First-principles data

DFT-r2SCAN run on perovskite calcium stannate finished: net moment = 0.00 μB/atom
DFT-r2SCAN run on Ga3AlO6 [Pna21] finished: net moment = 0.00 μB/atom
DFT-r2SCAN run on Li2Al4NbVN8 [P21] finished: net moment = 0.00 μB/atom
DFT-r2SCAN run on Ca3YCu4O8 [I4/mmm] finished: net moment = 0.00 μB/atom
r2SCAN+U run on NaTaMoO6 [P1] finished: net moment = 0.00 μB/atom
r2SCAN+U run on Rb2FeTiO4 [I-4] finished: net moment = 0.00 μB/atom
DFT-r2SCAN run on Al3(As4O6)(AsO4)3 [P-43n] finished: net moment = 0.00 μB/atom
DFT-r2SCAN run on Pd2B [Pbcn] finished: net moment = 0.00 μB/atom
DFT-r2SCAN run on MgB2N2 [R-3m] finished: net moment = 0.00 μB/atom
DFT-r2SCAN run on NbW3 [Immm] finished: net moment = 0.00 μB/atom
DFT-r2SCAN run on CdZn2As2 [I41/acd] finished: net moment = 0.00 μB/atom
r2SCAN+rVV10 run on Cs2AlOHF5 [C2/m] finished: net moment = 0.00 μB/atom
DFT-r2SCAN run on LiCaFeAs2 [Cccm] finished: net moment = 0.00 μB/atom
DFT-r2SCAN run on YBiGaSbO7 [Ima2] finished: net moment = 0.00 μB/atom
DFT-r2SCAN run on ZnSiCO [R3m] finished: net moment = 0.00 μB/atom
DFT-r2SCAN run on cubic lutetium oxide finished: net moment = 0.00 μB/atom
DFT-r2SCAN run on Al3Te5 [Pnnm] finished: net moment = 0.00 μB/atom
DFT-r2SCAN run on PbNd3MgSb3O14 [R-3m] (remark: 4f moments left out) finished: net moment = 0.00 μB/atom
r2SCAN+U run on NaAgCu2O4 [P2/m] finished: net moment = 0.14 μB/atom
HSE06+D3 run on HgMo2Te4 [R-3m] finished: net moment = 0.00 μB/atom
DFT-r2SCAN run on MnPo7O16 [C2] finished: net moment = 0.00 μB/atom
vdW-DF-cx run on MoTeSe [R3m] finished: net moment = 0.00 μB/atom
DFT-r2SCAN run on SrLaC4 [I41/amd] finished: net moment = 0.00 μB/atom
r2SCANh run on SrCaAuSb [P4/nmm] finished: net moment = 0.00 μB/atom
DFT-HSE06 run on TlPbZrNbO6 [R3m] finished: net moment = 0.00 μB/atom
DFT-r2SCAN run on Na2InIrS4 [P2/m] finished: net moment = 0.00 μB/atom
r2SCAN+U+rVV10 run on molybdenum tetrafluoride [I4/mmm] finished: net moment = 0.00 μB/atom
r2SCAN+rVV10 run on GaAlGeSiAs2 [P63mc] finished: net moment = 0.00 μB/atom
r2SCAN+rVV10 run on Cs2SnI6 [Fm-3m] finished: net moment = 0.00 μB/atom
DFT-HSE06 run on hafnium titanate [Cmmm] finished: net moment = 0.00 μB/atom
DFT-r2SCAN run on Th5AlSi2 [I4/mcm] (remark: the magnetic order is undecided) finished: net moment = 0.06 μB/atom
DFT-r2SCAN run on GaTaMoO6 [P42nm] finished: net moment = 0.00 μB/atom